Computed values

formula  system  theory  remark  result
amorphous In-Ga-Zn oxide (In:Ga:Zn = 4:1:1)  In atom (bonded to 6 O; 3.63 Å from the defect) at interstitial H (charge -1; as H on metal; nearest metals In at 1.9 Å, In at 2.2 Å, In at 2.5 Å, In at 2.6 Å and Zn at 3.2 Å)  HSE06 on r²SCAN geometries  such values missed their lab check, which had only other elements; a learned potential made the glass; usually not the lowest form at this charge; includes a lasting rearrangement of the glass  quadrupole coupling C_Q of ¹¹⁵In 206 MHz
single Mn adatom on monolayer h-BN  unreacted with the surface  DFT-PBEsol  the same calculation in r2SCAN+rVV10 missed its lab check  binding energy against the free atom (positive if bound) 0.08 eV
Al2O3 on 4H-SiC(0001)  C dangling bond (backed by three Si) (charge -1; 0.9 Å into the 4H-SiC from the interface at the C face (000-1) of 4H-SiC; nearest its centre are C at 0.0 Å, Si at 1.8 Å and Si at 1.8 Å) in a stack  PBEsol on HSE06 geometries  atoms' shifts narrowly missed their lab check; one small model of the interface  initial-state C 1s binding-energy shift caused by the defect (one atom 3.0 Å from the defect's centre) -0.53 eV; initial-state O 1s binding-energy shift caused by the defect (mean over 2 atoms 3.1 Å from the defect's centre, the lower in value of 2 sorts there) -0.70 eV; initial-state O 1s binding-energy shift caused by the defect (one atom 3.1 Å from the defect's centre, the higher in value of 2 sorts there) -0.17 eV; initial-state C 1s binding-energy shift caused by the defect (mean over 2 atoms 3.1 Å from the defect's centre, the 3rd highest in value of 3 sorts there) -0.45 eV; initial-state C 1s binding-energy shift caused by the defect (mean over 3 atoms 3.1 Å from the defect's centre, the 2nd highest in value of 3 sorts there) -0.35 eV; initial-state C 1s binding-energy shift caused by the defect (mean over 2 atoms 3.1 Å from the defect's centre, the highest in value of 3 sorts there) -0.28 eV
amorphous In2O3  In atom (bonded to 6 O; to 5 O without the defect; 3.00 Å from the defect) at interstitial H (charge -1; as a hydroxyl; nearest metals In at 2.7 Å, In at 2.7 Å, In at 2.8 Å, In at 3.0 Å and In at 3.1 Å)  LAK on r²SCAN geometries  such values missed their lab check, which had only other elements; a learned potential made the glass; it may ionize in a larger cell; metals trap two of the electrons, and in HSE06 such forms are almost never as stable as charge +1; the sign means little, as η is near 1  quadrupole coupling C_Q of ¹¹⁵In -233 MHz
Ru(cyclo[C(CH2CH2)CHCHCHCH])(EtCp) adsorbed on Ru(10-11)  -  rev-vdW-DF2  some starts fell apart, so it may be short-lived  shortest bond from adsorbate Ru to surface Ru 2.62 Å; shortest bond from adsorbate C to surface Ru 2.16 Å; shortest bond from adsorbate H to surface Ru 1.78 Å; longest Ru-C bond length within the adsorbate 2.32 Å; C-H bond length within the adsorbate 1.25 Å; longest C-C bond length within the adsorbate 1.53 Å
K adsorbed on free-standing monolayer 1T-HfS2  -  r²SCAN+rVV10  a shallow level, mostly set by the cell's size; depends on the cell's size; such values missed their lab check  transition level above valence band (+1/0) 1.40 eV; transition level below conduction band (+1/0) 0.22 eV; transition level relative to the vacuum level (+1/0) -5.30 eV
elementary step Ni(CH3N(CH3)CH2CHN(CH3)CH3)Cl2* → NiCl2* + CH3N(CH3)CH2CHN(CH3)CH3* over Al–Ni-terminated NiAl(110)  -  r²SCAN+rVV10//rev-vdW-DF2  this method puts whole depositions too far uphill  reaction energy (each species adsorbed separately) -0.15 eV
Mo(110) (bare) against a-Si3N4 terminated by NH2 at 4.3 per nm² and NH at 4.3 per nm²  initial uptake of MoCl5 after the inhibitor 1,3-dimethylimidazol-2-ylidene (100 Pa; a full layer wherever it stays), precursor at 10 Pa  transition-state theory on optB88-vdW//r²SCAN+rVV10 (no better than guessing on published processes)  r2SCAN+rVV10 missed its lab check on sticking probabilities; first steps on ideal surfaces, not a film's selectivity; one patch of a glass that a learned potential made; the limits are for a further step that takes 1 s or no time; the slab has a lower form; this approach missed its lab check on selectivity; uptake on Mo(110) may be too high; uptake on Si3N4 may be too high  lower limit of log10 of the uptake rate on Mo(110) over that on Si3N4 (550 °C) -4.2; upper limit of log10 of the uptake rate on Mo(110) over that on Si3N4 (550 °C) 0.4